Computed values

tetragonal (P42/nmc) Hf0.5Zr0.5O2 with Ce on 6.25% of the cation sites, clamped to the polar phase's (111) plane at +2% biaxial strain, in its own lowest orientation, one quasi-random Hf15Zr15Ce2O64 cell; r²SCAN (remark: not checked against measurements; the tetragonal cell is distorted, and is tetragonal only on average); smallest of the three pseudocubic lattice parameters: 5.116 angstrom; intermediate pseudocubic lattice parameter: 5.149 angstrom; longest pseudocubic lattice constant: 5.267 angstrom
monoclinic (P21/c) Hf0.5Zr0.5O2 with Ga on 6.25% of the cation sites and compensating vacancies on 1.56% of the O sites, clamped to the polar phase's (111) plane at +2% biaxial strain, in its own lowest orientation, one quasi-random Hf15Zr15Ga2O63 cell; r²SCAN (remark: not checked against measurements); smallest of the three pseudocubic lattice parameters: 4.967 angstrom; intermediate pseudocubic lattice parameter: 5.142 angstrom; longest pseudocubic lattice constant: 5.294 angstrom
antipolar orthorhombic (Pbca) HfO$_2$ doped with 6.25 cat.% C, fully relaxed, single Hf$_{30}$C$_2$O$_{64}$ SQS; GGA-PBEsol (remark: not checked against measurements); smallest of the three pseudocubic lattice parameters: 5.008 angstrom; intermediate pseudocubic lattice parameter: 5.055 angstrom; longest pseudocubic lattice constant: 5.207 angstrom
O-deficient, Sc-doped monoclinic ZrO$_2$ (P21/c), 6.25% of cation sites holding Sc and 1.56% of O sites empty for charge neutrality, in-plane cell vectors of the polar phase's (001) plane scaled by +2% biaxial strain, own orientation of lowest energy, one special quasi-random Zr$_{30}$Sc$_2$O$_{63}$ cell; GGA-PBEsol (remark: not checked against measurements); smallest of the three pseudocubic lattice parameters: 5.147 angstrom; intermediate pseudocubic lattice parameter: 5.151 angstrom; longest pseudocubic lattice constant: 5.351 angstrom